First-principles data

When Si on Hf's site next to interstitial Cu in monoclinic HfO2 in P21/c (charge +2, spin 1/2, about C1 symmetry, nucleus: O with 1 Si at 1.80 Å, 1 Cu at 1.96 Å and 2 Hf at 2.26 to 2.31 Å, 1.96 Å from the atom with the most spin) is calculated with r2SCAN on HSE06 geometries (remark: in a test radical the isotropic part was over 25% off the all-electron value), the a_iso(¹⁷O) is -46.0 MHz and the anisotropic part b of the ¹⁷O hyperfine interaction (A∥ = a_iso + 2b) is -17.9 MHz.
We ran r2SCAN on HSE06 geometries on Ga on Al's site next to interstitial O in α-Al2O3 in R-3c (charge +1, spin 1/2, about C1 symmetry, nucleus: O with 1 O at 1.32 Å and 2 Al at 1.88 to 2.03 Å, 1.32 Å from the atom with the most spin) (remark: in a test radical the isotropic part was over 25% off the all-electron value) and found that its a_iso(¹⁷O) is -35.7 MHz and its anisotropic part b of the ¹⁷O hyperfine interaction (A∥ = a_iso + 2b) is -49.5 MHz.